AlRu (space group Pm-3m, No. 221), freestanding (110) thin film (t = 0.63 nm), slab of 3 atomic layers, ordered O adlayer (7.9 atoms/nm²) on the top surface, 300 K, transport along [1-10] / RPBE on rescaled r²SCAN geometries (remark: not checked against measurements; functionals differ widely on its moments) / ballistic conductance normalised to width 6.70 G₀/nm / area-specific ballistic conductance G_bal/A 0.811 ×10¹⁵ S/m² / specific ballistic conductance (G/A) divided by its bulk value 0.611 / ratio of electrical conductivity to that of the bulk for a common constant relaxation time 0.347 / ballistic conductance relative to the clean film along the same crystal direction 0.927
Si₂Ti (space group Fddd, No. 70), freestanding (001) thin film (t = 2.98 nm), 14-atomic-layer slab, current in the [100] direction at 300 K, axes chosen so that a < b < c / DFT (r2SCAN) (remark: not checked against measurements) / ballistic conductance normalised to width 21.0 G₀/nm / area-specific ballistic conductance G_bal/A 0.545 ×10¹⁵ S/m² / specific ballistic conductance (G/A) divided by its bulk value 0.814 / ratio of electrical conductivity to that of the bulk for a common constant relaxation time 0.659
AlNi (space group Pm-3m, No. 221), freestanding (110) thin film (t = 3.04 nm), slab of 15 atomic layers, ordered F adlayer (8.6 atoms/nm²) on the top surface, 300 K, transport along [001] / DFT (r2SCAN) (remark: not checked against measurements) / ballistic conductance normalised to width 33.2 G₀/nm / area-specific ballistic conductance G_bal/A 0.848 ×10¹⁵ S/m² / specific ballistic conductance (G/A) divided by its bulk value 0.859 / ratio of electrical conductivity to that of the bulk for a common constant relaxation time 0.694 / ballistic conductance relative to the clean film along the same crystal direction 0.900
Ir (space group Fm-3m, No. 225), freestanding (100) thin film (t = 3.08 nm), 16 monolayers, 300 K, transport along [011] / PBEsol + non-self-consistent spin-orbit coupling on rescaled r²SCAN geometries (remark: not checked against measurements) / ballistic conductance normalised to width 59.5 G₀/nm / area-specific ballistic conductance G_bal/A 1.50 ×10¹⁵ S/m² / specific ballistic conductance (G/A) divided by its bulk value 0.775 / ratio of electrical conductivity to that of the bulk for a common constant relaxation time 0.649
Mo (space group Im-3m, No. 229), freestanding (111) thin film (t = 0.46 nm), 5 monolayers, 300 K, transport along [1-21] / DFT (r2SCAN) (remark: not checked against measurements; very sensitive to the Fermi level) / ballistic conductance normalised to width 1.52 G₀/nm / area-specific ballistic conductance G_bal/A 0.259 ×10¹⁵ S/m² / specific ballistic conductance (G/A) divided by its bulk value 0.217 / ratio of electrical conductivity to that of the bulk for a common constant relaxation time 0.0654
Rh (space group Fm-3m, No. 225), freestanding (111) thin film (t = 1.76 nm), slab of 8 atomic layers, ordered N adlayer (8 atoms/nm²) on the top surface, 300 K, transport along [10-1] / DFT (r2SCAN) (remark: not checked against measurements; magnetic here, unlike the bulk, perhaps spuriously; functionals differ widely on its moments; the adsorbed layer is unstable against desorbing as molecules) / ballistic conductance normalised to width 34.6 G₀/nm / area-specific ballistic conductance G_bal/A 1.53 ×10¹⁵ S/m² / specific ballistic conductance (G/A) divided by its bulk value 0.660 / ratio of electrical conductivity to that of the bulk for a common constant relaxation time 0.438 / G↑/(G↑ + G↓) in the ballistic limit (↑ = majority spin) 49 %
Al (space group Fm-3m, No. 225), freestanding (111) thin film (t = 1.15 nm), slab of 5 atomic layers, ordered H adlayer (7.3 atoms/nm²) on the top surface, 300 K, transport along [10-1] / PBEsol on rescaled r²SCAN geometries (remark: not checked against measurements) / width-normalised ballistic conductance for a chemical potential shift of -0.2 eV 15.0 G₀/nm / width-normalised ballistic conductance for a chemical potential shift of -0.1 eV 15.1 G₀/nm / width-normalised ballistic conductance for a chemical potential shift of +0.1 eV 15.8 G₀/nm / width-normalised ballistic conductance for a chemical potential shift of +0.2 eV 15.5 G₀/nm
CW (space group P-6m2, No. 187), freestanding (0001) thin film (t = 1.28 nm), 9 atomic layers thick, W-terminated top and bottom, current in the [11-20] direction at 300 K / PBEsol + non-self-consistent spin-orbit coupling on rescaled r²SCAN geometries (remark: not checked against measurements) / ballistic conductance normalised to width 7.04 G₀/nm / area-specific ballistic conductance G_bal/A 0.429 ×10¹⁵ S/m² / specific ballistic conductance (G/A) divided by its bulk value 1.44 / ratio of electrical conductivity to that of the bulk for a common constant relaxation time 1.46
MoP (space group P-6m2), free-standing 1.11 nm thick (0001) film, 7 atomic layers, both faces P-terminated, 300 K, current along [11-20] / RPBE on rescaled r²SCAN geometries (remark: not checked against measurements; very sensitive to the Fermi level) / width-normalised ballistic conductance for a chemical potential shift of -0.2 eV 8.04 G₀/nm / width-normalised ballistic conductance for a chemical potential shift of -0.1 eV 4.86 G₀/nm / width-normalised ballistic conductance for a chemical potential shift of +0.1 eV 6.35 G₀/nm / width-normalised ballistic conductance for a chemical potential shift of +0.2 eV 8.90 G₀/nm
Cu (space group Fm-3m, No. 225), freestanding (110) thin film (t = 1.39 nm), 11 monolayers, 300 K, transport along [001] / DFT (r2SCAN) (remark: not checked against measurements) / ballistic conductance normalised to width 17.5 G₀/nm / area-specific ballistic conductance G_bal/A 0.973 ×10¹⁵ S/m² / specific ballistic conductance (G/A) divided by its bulk value 0.879 / ratio of electrical conductivity to that of the bulk for a common constant relaxation time 0.791
AsTa (space group I4₁md, No. 109), freestanding (112) thin film (t = 0.45 nm), 4 atomic layers thick, inequivalent surfaces, Ta termination on top, current in the [1-10] direction at 300 K / PBEsol + non-self-consistent spin-orbit coupling on rescaled r²SCAN geometries (remark: not checked against measurements; very sensitive to the Fermi level) / width-normalised ballistic conductance for a chemical potential shift of -0.2 eV 2.76 G₀/nm / width-normalised ballistic conductance for a chemical potential shift of -0.1 eV 1.33 G₀/nm / width-normalised ballistic conductance for a chemical potential shift of +0.1 eV 0.898 G₀/nm / width-normalised ballistic conductance for a chemical potential shift of +0.2 eV 1.79 G₀/nm
Nb (space group Im-3m, No. 229), freestanding (100) thin film (t = 1.16 nm), 7 monolayers, 300 K, transport along [001] / RPBE on rescaled r²SCAN geometries (remark: not checked against measurements) / width-normalised ballistic conductance for a chemical potential shift of -0.2 eV 18.5 G₀/nm / width-normalised ballistic conductance for a chemical potential shift of -0.1 eV 19.4 G₀/nm / width-normalised ballistic conductance for a chemical potential shift of +0.1 eV 15.0 G₀/nm / width-normalised ballistic conductance for a chemical potential shift of +0.2 eV 15.2 G₀/nm
PtAl (space group P213), free-standing 1.22 nm thick (100) film, 10 atomic layers, both faces Al/Pt-terminated and cut 0.92 Å above the next Al/Pt layer, 300 K, current along the more conductive in-plane <100> axis / PBEsol + non-self-consistent spin-orbit coupling on rescaled r²SCAN geometries (remark: not checked against measurements) / ballistic conductance normalised to width 4.65 G₀/nm / area-specific ballistic conductance G_bal/A 0.296 ×10¹⁵ S/m² / specific ballistic conductance (G/A) divided by its bulk value 1.50 / ratio of electrical conductivity to that of the bulk for a common constant relaxation time 1.41
Os (space group P6₃/mmc, No. 194), freestanding (10-10) thin film (t = 1.9 nm), 16 atomic layers, both surfaces Os-terminated and cleaved 0.79 Å above the next layer, T = 300 K, transport along [0001] / RPBE on rescaled r²SCAN geometries (remark: not checked against measurements; functionals differ widely on its moments) / ballistic conductance normalised to width 23.0 G₀/nm / area-specific ballistic conductance G_bal/A 0.932 ×10¹⁵ S/m² / specific ballistic conductance (G/A) divided by its bulk value 0.659 / ratio of electrical conductivity to that of the bulk for a common constant relaxation time 0.455 / G↑/(G↑ + G↓) in the ballistic limit (↑ = majority spin) 52 %
Ta (space group Im-3m, No. 229), freestanding (110) thin film (t = 1.17 nm), slab of 5 atomic layers, ordered O adlayer (6.5 atoms/nm²) on the top surface, 300 K, transport along [001] / PBEsol + non-self-consistent spin-orbit coupling on rescaled r²SCAN geometries (remark: not checked against measurements) / ballistic conductance normalised to width 20.8 G₀/nm / area-specific ballistic conductance G_bal/A 1.39 ×10¹⁵ S/m² / specific ballistic conductance (G/A) divided by its bulk value 0.744 / ratio of electrical conductivity to that of the bulk for a common constant relaxation time 0.550 / ballistic conductance relative to the clean film along the same crystal direction 0.823
NiSi (space group Pnma, No. 62), freestanding (010) thin film (t = 0.5 nm), 3 monolayers, 300 K, transport along [100] / PBEsol on rescaled r²SCAN geometries (remark: not checked against measurements) / width-normalised ballistic conductance for a chemical potential shift of -0.2 eV 4.23 G₀/nm / width-normalised ballistic conductance for a chemical potential shift of -0.1 eV 3.85 G₀/nm / width-normalised ballistic conductance for a chemical potential shift of +0.1 eV 4.13 G₀/nm / width-normalised ballistic conductance for a chemical potential shift of +0.2 eV 4.84 G₀/nm
CoSi₂ (space group Fm-3m, No. 225), freestanding (110) thin film (t = 0.75 nm), slab of 4 atomic layers, ordered O adlayer (5 atoms/nm²) on the top surface, 300 K, transport along [1-10] / RPBE on rescaled r²SCAN geometries (remark: not checked against measurements) / ballistic conductance normalised to width 6.00 G₀/nm / area-specific ballistic conductance G_bal/A 0.611 ×10¹⁵ S/m² / specific ballistic conductance (G/A) divided by its bulk value 0.780 / ratio of electrical conductivity to that of the bulk for a common constant relaxation time 0.529 / ballistic conductance relative to the clean film along the same crystal direction 0.838
Ru (space group P6₃/mmc, No. 194), freestanding (0001) thin film (t = 0.64 nm), 3 monolayers, 300 K, transport along [11-20] / DFT (r2SCAN) (remark: not checked against measurements) / ballistic conductance normalised to width 13.5 G₀/nm / area-specific ballistic conductance G_bal/A 1.63 ×10¹⁵ S/m² / specific ballistic conductance (G/A) divided by its bulk value 1.12 / ratio of electrical conductivity to that of the bulk for a common constant relaxation time 0.967
Pt (space group Fm-3m, No. 225), freestanding (100) thin film (t = 0.78 nm), 4 monolayers, 300 K, transport along [001] / RPBE on rescaled PBEsol geometries (remark: not checked against measurements) / width-normalised ballistic conductance for a chemical potential shift of -0.2 eV 15.7 G₀/nm / width-normalised ballistic conductance for a chemical potential shift of -0.1 eV 15.2 G₀/nm / width-normalised ballistic conductance for a chemical potential shift of +0.1 eV 13.8 G₀/nm / width-normalised ballistic conductance for a chemical potential shift of +0.2 eV 11.7 G₀/nm
Pd₂Si (space group P-62m, No. 189), freestanding (10-10) thin film (t = 0.56 nm), 7 atomic planes, Pd termination top and bottom, bulk-truncated d12(Pd–Si) = 0.34 Å, 300 K, I ∥ [0001] / PBEsol on rescaled r²SCAN geometries (remark: not checked against measurements) / ballistic conductance normalised to width 3.00 G₀/nm / area-specific ballistic conductance G_bal/A 0.417 ×10¹⁵ S/m² / specific ballistic conductance (G/A) divided by its bulk value 0.874 / ratio of electrical conductivity to that of the bulk for a common constant relaxation time 0.521
NiSi2 (space group Fm-3m), free-standing 4.04 nm thick (111) film, 39 atomic layers, both faces Si-terminated and cut 0.78 Å above the next Ni layer, 300 K, current along [10-1] / DFT (r2SCAN) (remark: not checked against measurements) / width-normalised ballistic conductance for a chemical potential shift of -0.2 eV 21.7 G₀/nm / width-normalised ballistic conductance for a chemical potential shift of -0.1 eV 23.5 G₀/nm / width-normalised ballistic conductance for a chemical potential shift of +0.1 eV 26.8 G₀/nm / width-normalised ballistic conductance for a chemical potential shift of +0.2 eV 28.4 G₀/nm
Si₂W (space group I4/mmm, No. 139), freestanding (110) thin film (t = 2.27 nm), 10 monolayers, 300 K, transport along [1-1-1] / PBEsol + non-self-consistent spin-orbit coupling on rescaled r²SCAN geometries (remark: not checked against measurements) / ballistic conductance normalised to width 8.10 G₀/nm / area-specific ballistic conductance G_bal/A 0.277 ×10¹⁵ S/m² / specific ballistic conductance (G/A) divided by its bulk value 1.69 / ratio of electrical conductivity to that of the bulk for a common constant relaxation time 0.796